First-principles data

Q: What does PW91 give for a 2D form of GeBi₂Te₄ (remark: doubtful)?
A: The ionization energy is 4.66 eV.

Task: estimate the r2SCAN meta-GGA result for a sheet of SnSe (+4.8% biaxial strain in its plane).
Answer: ionization energy 5.16 eV

Task: estimate the r2SCAN meta-GGA result for a 2D form of GeSb₂Se₄ (remark: doubtful).
Answer: ionization energy 5.81 eV

Q: What does HSE06 hybrid DFT give for a 2D form of vanadium(IV) sulfide (VS₂) (+3% in-plane biaxial strain)?
A: The ionization energy is 6.83 eV.

Task: estimate the vdW-DF2 result for a sheet of In3GaSe3S (-1.2% biaxial strain in its plane) (remark: doubtful).
Answer: ionization energy 6.06 eV

Task: estimate the r2SCAN meta-GGA result for a sheet of GaS.
Answer: ionization energy 6.41 eV

Q: What does r2SCAN meta-GGA give for a 2D form of ZnBi₂S₄ (zinc bismuth sulfide)?
A: The ionization energy is 6.21 eV.

Q: What does HSE06 hybrid DFT give for a 2D form of TiSeTe (remark: doubtful)?
A: The ionization energy is 5.75 eV.

Task: estimate the DFT (PBEsol) result for a 2D form of Sc₄S₃Se₃.
Answer: ionization energy 6.58 eV

Task: estimate the r2SCAN meta-GGA result for a 2D form of In₅GaS₆ (indium gallium sulfide) (lattice fixed to that of In₅GaSe₆) (remark: doubtful).
Answer: ionization energy 6.29 eV

Task: estimate the DFT-LDA result for a 2D form of WMoS₄ (tungsten molybdenum sulfide) (-1% in-plane biaxial strain).
Answer: ionization energy 6.04 eV

Task: estimate the DFT (PBE) result for a 2D form of ScLaGeI₂ (remark: doubtful).
Answer: ionization energy 4.76 eV